Computed values

With r2SCAN, we obtain for B2NSb (P3m1) a density of states at the Fermi level of 0.202 states/eV per atom.
With PBE+D3(BJ), we obtain for InGaNAs (#156) (+2% uniaxial strain along [0001]) a volume of 20 Å³ per atom.
Calculations on Li (#229) with LDA yield a density of states within about 0.2 eV of the Fermi level of 0.492 states/eV per atom and a mean Fermi velocity of 8.171 10⁵ m/s.
With PBE0+D3(BJ)-ATM, we obtain for SnSi4C5 (#160) (at 3 GPa) a calculated band gap of 2.6 eV.
With LDA, we obtain for Ti4PdPt3Sn4 (#215) (remark: doubtful: it includes the strain energy of another functional's geometry) a formation energy of -0.8 eV per atom.
Calculations on TaMo3S8 (#44) (-1% uniaxial strain along [010]) with PBE+D3(BJ) yield a longest distance from Mo to its first shell of neighbours of 2.409 Å and a mean transverse strain of 0.038 %.
Calculations on Li2Cr3SO8 (#166) with PBEsol yield a formation energy of -1.8 eV per atom.
With HSE06@PBE, we obtain for SnGeSi4N8 (Pm) (+0.5% biaxial strain in the (001) plane) a calculated smallest direct gap of 4.186 eV.
Calculations on alpha-GaN (+1.2% biaxial strain in the (11-20) plane) with GW (G0W0@PBE) yield a calculated smallest direct gap of 2.579 eV. Experimentally, unstrained GaN (wurtzite, P63mc) has a band gap of 3.44 eV (300 K).
With PBEsol, we obtain for GaBP2 (#160) (+1% uniaxial strain along [0001]) a lattice constant a of 3.503 Å, a lattice constant c of 17.76 Å, a density of 3.761 g/cm³, a mean distance to the nearest neighbour of 2.075 Å, a shortest distance from B to its first shell of neighbours of 1.967 Å and a longest distance from B to its first shell of neighbours of 2.113 Å.
Calculations on ZrTi3Si4 (#6) (-2% biaxial strain in the (001) plane) with PBE yield a density of states within about 0.2 eV of the Fermi level of 0.328 states/eV per atom, an energy relative to the unstrained cell of 11.24 meV/atom and a mean in-plane stress, positive in tension of -5.642 GPa.
With PBEsol, we obtain for Pb2SnS2Se (#107) a lattice constant a of 4.192 Å, a lattice constant c of 17.75 Å, a density of 7.203 g/cm³, a mean distance to the nearest neighbour of 2.891 Å, a shortest distance from Se to its first shell of neighbours of 2.964 Å and a longest distance from Se to its first shell of neighbours of 3.055 Å.